Calculated properties

We ran r2SCAN with half a core hole on an O atom (neighbours Ga at 1.87 Å (which has 4 O), Ga at 1.93 Å (4 O), Ga at 1.95 Å (5 O); 2.26 Å from the defect) at an O vacancy (charge 0; the missing O was bonded to 1 In and 2 Ga; nearest metals Ga at 1.6 Å, Ga at 2.1 Å, In at 2.2 Å, Ga at 3.0 Å and Ga at 3.3 Å) in indium gallium oxide (amorphous, 1 In per 5 Ga) (remark: such values missed their lab check; a learned potential made the glass) and found that its oxygen K-edge absorption threshold shift ΔE relative to the same atom in the absence of the defect is -0.29 eV and its centre-of-gravity shift of the O K-edge absorption spectrum with respect to the same atom in the defect-free cell is 0.25 eV. We ran r2SCAN with half a core hole on a hydroxyl's O at interstitial H (charge +1) in indium zinc oxide (amorphous, 2 In per 1 Zn) (remark: such values missed their lab check; a learned potential made the glass; some sites aren't minima in HSE06; some sites include a lasting rearrangement of the glass) and found that its E_onset(defect) − E_onset(defect-free) for the O K edge of the same atom, averaged over 32 sites is 2.04 eV, its O K-edge XANES onset shift vs. the same atom without the defect (min of 32 sites) is 1.21 eV, its shift in the O K-edge onset energy relative to the same atom in the defect-free structure, highest value among 32 sites is 2.59 eV, its variability (1 SD) of the O K-edge absorption threshold shift across 32 sites is 0.29 eV, its edge-onset shift of the O K-edge X-ray absorption, same atom with versus without the defect, mean over 5 sites bonded to 2 In is 1.80 eV and its O K-edge XAS onset shift vs. the same atom without the defect (mean of the 10 sites with 2 In and 1 Zn nearest neighbors) is 2.07 eV.